Simulation summary

We ran r2SCAN+rVV10 on Sc-doped polar orthorhombic HfO2 (Pca2₁) with Sc on 12.5% of cation sites and charge-compensating vacancies on 3.12% of O sites (cell and ions relaxed to zero stress, single Hf28Sc4O62 SQS cell) (remark: not checked against measurements) and found that its unit-cell edge length a is 5.204 Å, its lattice constant b is 5.030 Å and its unit-cell dimension along the c axis is 5.055 Å. When a C atom (in C2H6N; bonded to 3 H and N; one of 2 alike) of reacted Sn(NMe2)4 (split into C6H18N3Sn (on Ir) and C2H6N (on Ir)) on clean Ir(111) (θ = 0.98 nm⁻²) is calculated with PBEsol ΔSCF on r2SCAN+rVV10 geometries (remark: not checked against measurements; other products may be lower), the C 1s BE shift vs. C bonded to 3 H and N in Sn(NMe2)4(g) (WF of adsorbate-free surface added) is -0.32 eV. When an aluminum atom occupying a silicon lattice site in TiSi2 (Cmcm, #63) (Wyckoff 4c site of Si, shortest interatomic distance 2.51 Å (to Si)) is calculated with r2SCAN + defect scattering theory (remark: not checked against measurements), the Tr(Δρ0)/(3c) (c → 0) is 4.12 μΩ cm per at.%, the dilute-limit defect resistivity per at.% for current along a is 1.83 μΩ cm per at.%, the b-axis residual resistivity per atomic percent in the dilute limit is 8.93 μΩ cm per at.% and the Δρ0,c per at.% in the dilute limit is 1.58 μΩ cm per at.%. We ran HSE06 on a tin atom occupying an arsenic lattice site in zinc-blende AlAs (F-43m, #216) (remark: not checked against measurements) and found that its spectral width of the emission at T = 300 K (e⁻ capture, initial q = 0) is 0.34 eV. We ran r2SCAN on HSE06 geometries on S on Si's site in diamond cubic Si (Fd-3m) (charge +1, spin 1/2, about C3v symmetry, nucleus: Si with 4 Si at 2.36 to 2.37 Å, 8.06 Å from the atom with the most spin, mean of 3 alike) and found that its integrated spin magnetization in the atom's Voronoi volume is 0.005 electrons. When the gas-phase ion-pair formation e⁻ + Si(nPr)(OMe)3 → Si(OMe)3⁻ + nPr⁺ (rearranged) + e⁻ is calculated with r2SCAN-D4//ωB97X-D3(BJ) (remark: not checked against measurements), the thermochemical threshold Eth(0 K) is 9.65 eV. When the reaction [C5H7O2]* + Ru(tmm)(CO)3 → [C5H7O2]Ru(tmm)(CO)2* + CO (Ru(tmm)(CO)3 = tricarbonyl(trimethylenemethane)ruthenium) at a full inhibitor layer of acetylacetone (enol) (bound by Hacac → C5H7O2* + ½ H2; 3.4 per nm²), less one molecule per cell, on pristine TiN(100) (1.78 nm² slab cell, gas phase at 10 Pa) is calculated with transition-state theory on optB88-vdW//r2SCAN+rVV10 (remark: not checked against measurements; a structure isn't fully relaxed; from a constrained structure, not a true saddle; its electronic state is in doubt; the final products' energy is unknown; with estimated vibrations), the log10(r_net / s⁻¹) per site at 150 °C, competing reactions neglected is -24.8, the log10(r_net / s⁻¹) per site at 250 °C, competing reactions neglected is -20.6 and the log10(r_net / s⁻¹) per site at 350 °C, competing reactions neglected is -17.7. We ran HSE06 on interstitial oxygen in amorphous indium zinc oxide (In:Zn = 1:3) (site whose q = 0 optimized structure is a peroxide, cation distances 1.95 Å (Zn) and 2.21 Å (In) for one O, 1.95 and 2.06 Å (both Zn) for the other) (remark: a learned potential made the glass; not checked against measurements, and a related check on crystals missed; the RPA puts such levels lower in energy; one site in one model; includes a lasting rearrangement of the glass) and found that its charge-state transition level (0/-2) under the CBM is 0.32 eV. We ran DD-r2SCAN on the iron interstitial in β-Si3N4 (net spin moment: 2 μB for charge 0, 3 μB for charge -1, metastable defect configuration for charge -1) (remark: such values missed their lab check) and found that its emission linewidth at 0 K for hole capture by the -1 charge state is 0.63 eV. When bond scission in CH2NC* to give CH2* and CN* on the N-terminated ε-TaN(10-11) slab is calculated with rev-vdW-DF2, the N-C separation at the saddle point for the dissociating bond is 2.11 Å, the magnitude of the imaginary vibrational wavenumber at the saddle point, slab kept rigid is 277 cm^-1, the Q_ads^TS (Bader, net) is -1.76 e and the ZPE correction to Ea,fwd is -0.09 eV. We ran r2SCAN+rVV10 on rescaled rev-vdW-DF2 geometries on the Ru(10-10) slab with a single Hf-for-Ru substitution at 3.0 Å depth (remark: the same calculation in rev-vdW-DF2 missed its lab check on pure metals) and found that its substitutional formation energy E_form (Hf supplied by solid hafnium, Ru removed to solid ruthenium) is -1.05 eV and its energy of the impurity at this site relative to the same kind of site 4.6 Å deep (negative means more stable here) is -0.26 eV. When the (21-30) 180° domain wall in wurtzite GaN (at +5% biaxial strain transverse to the polar axis, IDB* domain wall, kink-to-kink distance 2½ cells, step carried by the kinks already present) is calculated with HSE06 on r2SCAN+rVV10 geometries (remark: not checked against measurements), the σDW is 260.4 mJ/m² and the domain-wall sideways-motion barrier per unit area (entire wall advancing one step) is 150.2 mJ/m². When Cl trapped at a vacancy of Al in ScAl (Pm-3m, #221) is calculated with r²SCAN (remark: not checked against measurements), the log₁₀(N_vac/N_host) for a trapped Cl fraction of 0.5 at T = 100 °C is -29.2, the log₁₀(N_vac/N_host) for a trapped Cl fraction of 0.5 at T = 400 °C is -16.6 and the log₁₀(N_vac/N_host) for a trapped Cl fraction of 0.5 at T = 800 °C is -10.7. When the aqueous cleavage of the Hf-O bond of Hf(OH)3-OY(OH)2(H2O) (a cluster model of doped or mixed HfO2) by F⁻ (3 further explicit waters, etchant at 1 mol/L, a path on which the metal first binds the new group) is calculated with ωB97M-V/SMD//B3LYP-D4 (remark: this method missed its lab check; includes the metal's uptake of water; the metal may hold too few waters; forms with a further bridge, which can be much lower, were left out), the electronic energy change on forming the reactant complex from the isolated reactants is -149.0 kJ/mol, the TS1 electronic energy relative to the free reactants (Hf-F bond forms) is -128.3 kJ/mol, the relative electronic energy of the intermediate with the bond uncleaved and a new ligand other than water at the metal center (separated reactants = 0) is -198.4 kJ/mol, the second-step (Hf–O bond scission) transition-state electronic energy relative to the reactants at infinite separation is -139.7 kJ/mol and the ΔEel(separated reactants → product complex) is -142.0 kJ/mol. When a free-standing (011) film of 8 cation layers cut from polar orthorhombic (Pca21) HfO2 (polar axis c, at +3% biaxial strain, with 1 × (OH⁻ added on the positive face and H⁺ added on the negative face) per 39 Å² cell) is calculated with r2SCAN+rVV10 (remark: not checked against measurements), the CN_eff (cation layer 1 from the polarization's positive face) is 5.4, the CN_eff (cation layer 2 from the polarization's positive face) is 6.5, the CN_eff (cation layer 3 from the polarization's positive face) is 6.7, the CN_eff (cation layer 4 from the polarization's positive face) is 6.5, the CN_eff (cation layer 5 from the polarization's positive face) is 6.5 and the CN_eff (cation layer 6 from the polarization's positive face) is 6.4. When a Zn atom (neighbours O at 1.94, 1.97, 2.15 and 2.43 Å; H at 1.66 Å; nearest metal Zn at 2.97 Å; 1.66 Å from the defect) at an O vacancy holding one H (charge -1; as H on metal; the missing O was bonded to 1 In, 1 Ga and 1 Zn; nearest metals In at 2.0 Å, Zn at 2.1 Å, Ga at 2.6 Å, Ga at 3.2 Å and Zn at 3.5 Å) in a-InGaZnO (In:Ga:Zn = 1:2:1) is calculated with r2SCAN ΔSCF (remark: not checked against measurements; a learned potential made the glass; metals trap two of the electrons, and in HSE06 such forms are almost never as stable as charge +1; includes a lasting rearrangement of the glass; without the cell's charged background, about 0.2 eV higher per unit of positive charge), the zinc 2p core-level binding energy minus its mean value in the film without defects is 0.22 eV. When O vacancy in the vicinity of the a-InGaZnO4/a-Al2O3 interface (d = 1.2 Å from interface 1 into a-Al2O3, first shell 2 Al / 1 Ga) is calculated with r²SCAN (remark: one site in one model; a metastable level in HSE06; includes a wider rearrangement of the stack; not converged with the cell's size; the same calculation in HSE06 missed its lab check), the E(+1/0) − EV, with EV of amorphous InGaZnO4 is 1.51 eV. When a vacant O site with 2 N occupying 2 adjacent O sites, near the amorphous Al2O3/amorphous InGa3Zn2O8 interface (0.3 angstroms inside the InGa3Zn2O8 (amorphous) from interface 1) is calculated with HISS (remark: one site in one model; includes a wider rearrangement of the stack; the same calculation in HSE06 missed its lab check), the E(+3/0) − EV, with EV of amorphous InGa3Zn2O8 is 2.66 eV. When the gas-phase dissociative electron attachment e⁻ + CrCp → Cr⁻ + Cp is calculated with ωB97M-V//ωB97X-D3(BJ) (remark: not checked against measurements), the thermochemical threshold Eth(0 K) is 1.94 eV. When the gas-phase reaction MoOF2 → MoF2 + O is calculated with a collision-limit estimate on ωB97M(2)//PBE0-D3(BJ) with Lindemann falloff (remark: not checked against measurements), the log10 of the upper-bound rate coefficient in s⁻¹ (300 °C, 100 Pa N2 buffer gas) is -47.2. We ran ωB97M-V//ωB97X-D3(BJ) on gaseous W(C6H6)⁻ (anion of: (benzene)tungsten) (remark: a ground state's spin is unsure) and found that its ground-state spin multiplicity (2S + 1) is 2. We ran r2SCAN on HSE06 geometries on a germanium monovacancy in rutile GeO2 (P4_2/mnm, #136) (charge -2, spin 1, about Ci symmetry, nucleus: Ge with 6 O at 1.74 to 1.96 Å, 1.9 Å from the atom with the most spin, mean of 2 alike) (remark: the isotropic part lacks core polarization) and found that its ⁷³Ge isotropic HF parameter a is 5.79 MHz and its ⁷³Ge dipolar hyperfine constant T (A∥ = a_iso + 2T) is 0.15 MHz. When the elementary step CNH* → NH* + C* on the silicon-terminated (011) surface of PtSi (indexed with b < a < c) is calculated with harmonic transition-state theory on optB88-vdW//rev-vdW-DF2 (remark: the same calculation in rev-vdW-DF2 missed its lab check on barriers; the surface itself rearranges), the log₁₀ of the forward rate constant kf (s⁻¹) at 200 °C is -11.5, the log₁₀ of the forward rate constant kf (s⁻¹) at 300 °C is -7.5, the log₁₀ of the forward rate constant kf (s⁻¹) at 400 °C is -4.7 and the log10(k_rev/s⁻¹) at 300 °C, per site at unit coverages is 2.0. We ran rev-vdW-DF2//r2SCAN+rVV10 on the reaction SiH2Cl2(g) → SiHCl2* + H* (dissociative adsorption; SiHCl2 goes to the Ge atom and H to the Si atom) at the two atoms of one dimer (bare Si and bare Ge) on otherwise H-covered Si(001)-2×1 (2.36 nm² cell) (remark: not checked against measurements) and found that its E_ads before reaction (negative = bound) is -0.36 eV and its overall reaction energy, from the separated reactants to the product is -1.96 eV.